Within r2SCAN, interstitial Al in wurtzite InN (P63mc) is found to have a distance from the Al atom to its nearest neighbour, N (charge +3) of 1.87 Å.